- ordered Sn₀.₅Ge₀.₂₅Si₀.₂₅(010) (Pm), 10.6-Å-thick slab passivated with hydrogen: GGA-PBEsol surface energy referenced to the bulk and molecular H₂ 0.284 J m-2
- FeIr₃Zn₂ (Cmmm): GGA-PBEsol (remark: without LO-TO splitting) ω_max(Γ) 265 cm^-1
- ZrCuAl(112̄0) (P6̄m2), slab thickness = 8.4 Å: HSE06 calculated band gap 0.00 eV
- Mn₂Ni₄Zn₃(001) (C2/m), slab thickness = 7.4 Å: AM05 net magnetic moment μ 0.80 μ_B/atom
- RbK₃Na₂As₂ (P3m1): GGA-PBEsol G_H 10.19 GPa, Young's modulus (Voigt–Reuss–Hill average) 25.30 GPa, elastic constant C11 33.56 GPa, elastic constant C12 11.19 GPa, elastic constant C13 8.53 GPa
- In2AlTe4 (I-42m), neutral Te vacancy, 28-atom cell: r2SCAN+rVV10+SOC mean density of states in a window of roughly ±0.4 eV centred on E_F 0.235 states/eV per atom
- LaNiCuGa(112̄0) (R3m), slab thickness = 8.4 Å: PET-OMat-S (machine-learned potential) E_surf 1.12 J m-2
- Zr₃MoRh₂ (P4/mmm), neutral vacant rhodium site (Va(Rh)), simulation box of 24 atoms: GGA-PBEsol mean density of states in a window of roughly ±0.4 eV centred on E_F 0.793 states/eV per atom
- V₂IrC (R3m): PBEsol+DMFT maximum dynamically screened moment of a d shell in the paramagnetic state 0.126 Bohr magnetons, maximum instantaneous local moment of a d shell 1.773 Bohr magnetons, ratio of the quasiparticle effective mass to the band mass 1.137
- Ni₄Cu₅(110) (I4/mmm), slab thickness = 10.5 Å: r²SCAN ⟨d_NN⟩ 2.449 Å, extent of the slab's atomic coordinates along the surface normal 8.872 Å, shortest interatomic distance d_min 2.392 Å
- PbSn4Te5 (C2/m), neutral Sn vacancy (site 1 of 2), 30-atom cell, from the pure elements: HSE06 (remark: doubtful: it includes the strain energy of another functional's geometry) ΔE_f 0.90 eV
- CaPtZnAl₂(100) (I4mm), slab thickness = 8.2 Å: HSE06 mean density of states in a window of roughly ±0.2 eV centred on E_F 0.491 states/eV per atom
- Ca₃N₂ (P3̄m1): r2SCAN+D3(BJ) (remark: doubtful: it includes the strain energy of another functional's geometry) E_f -0.95 eV atom⁻¹; vs experimental value: Ca3N2 (Ia-3): formation enthalpy -108.2 kcal/mol (298 K)
- UHg2 (P6/mmm), (11-20) surface, 10.1 Å film: r²SCAN net magnetic moment μ 1.14 μ_B/atom
- Sr₃Pt₄Zn₄ (Immm): GGA-PBEsol (remark: doubtful) mean density of states in a window of roughly ±0.4 eV centred on E_F 0.349 states/eV per atom
- La2Au4Ga3Al (C222), Zn substituting for Au (site 2 of 3), 1 in 12: r²SCAN unit-cell parameter a 6.277 Å, lattice parameter b 6.279 Å, length of lattice vector c 10.51 Å, avg. dopant–NN distance (4 neighbors) 2.596 Å, volumetric strain based on volume per atom -0.490 %
- Hf₂Zr₂S₅Te₃ (P1), neutral tellurium-on-sulfur antisite (Te(S)) (site 4 of 5), 24 atoms per supercell, pure elements as reference: PET-MAD-S 1.6 (machine-learned potential) (remark: doubtful: it includes the strain energy of another functional's geometry) ΔE_f 1.43 eV
- GaB₄P₅ (R3m), neutral lithium in an interstitial position (Liᵢ), simulation box of 30 atoms: r2SCAN+D3(BJ) mean density of states in a window of roughly ±0.4 eV centred on E_F 0.132 states/eV per atom
- Si₆CSn₄Ge (P1): r²SCAN E_f 0.27 eV atom⁻¹
- Sr₄Ag (Pm3̄m): r2SCAN+D4 mean density of states in a window of roughly ±0.4 eV centred on E_F 1.013 states/eV per atom
- Cu6Zn (R-3), Cd substituting for Zn, 1 in 4: r2SCAN+SOC mean density of states in a window of roughly ±0.4 eV centred on E_F 0.290 states/eV per atom
- Ta₅W₄Pd(110) (P4/mmm), slab thickness = 9.1 Å: HSE06 workfunction 4.80 eV
- AuGaTe₂ (I4̄2d): PET-OMat-S+D3(BJ) (machine-learned potential) G_H 19.26 GPa, Young's modulus (Voigt–Reuss–Hill average) 51.51 GPa, elastic constant C11 70.09 GPa, elastic constant C12 45.66 GPa, elastic constant C13 44.39 GPa, elastic constant C33 65.28 GPa
- BaHSeBr (Cmc2₁): r²SCAN unit-cell parameter a 5.435 Å, lattice parameter b 9.407 Å, length of lattice vector c 9.627 Å, ρ 4.011 g cm⁻³, ⟨d_NN⟩ 2.367 Å, avg. distance from Br to its 13 NNs 3.637 Å
- IrPTe(010) (Pmn2₁), slab thickness = 4.9 Å: HSE06 (remark: doubtful: it includes the strain energy of another functional's geometry) E_surf 1.42 J m-2
- Hf₃ZrS₅Te₃ (P3m1), substitutional bromine on the tellurium site (Br(Te)) (site 3 of 3), 1 of 12 replaced: r2SCAN+D3(BJ) unit-cell parameter a 3.743 Å, length of lattice vector c 25.01 Å, avg. dopant–NN distance (3 neighbors) 2.793 Å, volumetric strain based on volume per atom -0.597 %
- K2MnF6 (Fm-3m): GGA-PBEsol highest spin magnetic moment among all atomic sites 2.487 Bohr magnetons
- TiSn₃SAsSe₆ (Pm), intermediate pair: BEEF-vdW mean density of states in a window of roughly ±0.4 eV centred on E_F 0.279 states/eV per atom
- Ca₂PtAl₃ (P6₃/mmc), neutral vacant platinum site (Va(Pt)), 36 atoms per supercell, pure elements as reference: PET-OMAD-S (machine-learned potential) ΔE_f 4.13 eV
- In₃Ga₃AlSb₇ (P1), neutral aluminum-on-indium antisite (Al(In)) (site 1 of 3), simulation box of 28 atoms: HISS calculated widest DOS gap near the Fermi level E_F 1.155 eV, calculated energy of the lowest unoccupied state relative to the highest occupied state 1.155 eV
- Pb₂AlTaO₆ (Fm3̄m): r²SCAN calculated widest DOS gap near the Fermi level E_F 3.213 eV, calculated energy of the lowest unoccupied state relative to the highest occupied state 3.213 eV
- double perovskite Sr₂AlNbO₆, substitutional indium on the strontium site (In(Sr)), 1 of 8 replaced: r²SCAN unit-cell parameter a 7.782 Å, avg. dopant–NN distance (12 neighbors) 2.759 Å, volumetric strain based on volume per atom -0.189 %